DFT results

clean TiN (100) facet, reaction iPrOH → OiPr* + H* (by O-H scission, with the H going to the surface's N; iPrOH = isopropanol), simulation cell cross-section 1.16 nm²
functional: RPBE//r2SCAN+rVV10
remark: r2SCAN+rVV10 missed its lab check on barriers; its electronic state is in doubt
reaction barrier from the adsorbed state: 0.49 eV
transition-state level, with the zero of energy at the separated reactants: 0.42 eV

gas-phase reaction Se(vinyl)2 → Se(vinyl) + vinyl
functional: ωB97M(2)//PBE0-D3(BJ)
remark: not checked against measurements
reaction enthalpy for bond cleavage at 298 K: 307.0 kJ mol⁻¹